DFT results

| Formula | Space group | Functional | Result |
|---|---|---|---|
| hexagonal As1 Cs3 | P6_3/m | r²SCAN+rVV10 | ρ_calc 3.87 g/cm^3; decomposition energy (negative if stable) 25 meV atom⁻¹; energy of cohesion 1.79 eV per atom; DOS at the Fermi level 0.23 per eV per atom |
| monoclinic Ba1 Br6 Cs2 Eu1 | P2_1/c | DFT-PBE | ρ_calc 3.89 g/cm^3; decomposition energy (negative if stable) 9 meV atom⁻¹; energy of cohesion 3.38 eV per atom |
| monoclinic Fe5 Li4 O24 P6 | Pc | r²SCAN+U | ρ_calc 3.24 g/cm^3; decomposition energy (negative if stable) 11 meV atom⁻¹ |
| KCo3O6 | C2 | r²SCAN+U | ρ_calc 3.98 g/cm^3; decomposition energy (negative if stable) 8 meV atom⁻¹ |
| hexagonal Ga2 Ge1 Mg3 Yb3 | P-62m | DFT (r2SCAN) | ρ_calc 6.52 g/cm^3; decomposition energy (negative if stable) 15 meV atom⁻¹; energy of cohesion 2.82 eV per atom; DOS at the Fermi level 0.94 per eV per atom |
| orthorhombic B1 F7 Li1 Sb1 | Pmn2_1 | DFT-PBE | ρ_calc 2.74 g/cm^3; decomposition energy (negative if stable) 35 meV atom⁻¹; energy of cohesion 4.55 eV per atom |
| K2MnCl5 | P4/mmm | r²SCAN+U+rVV10 | ρ_calc 2.30 g/cm^3 |
| LaIrAsO | P4/nmm | DFT (r2SCAN) | ρ_calc 9.65 g/cm^3; decomposition energy (negative if stable) -72 meV atom⁻¹; energy of cohesion 6.24 eV per atom; DOS at the Fermi level 0.28 per eV per atom |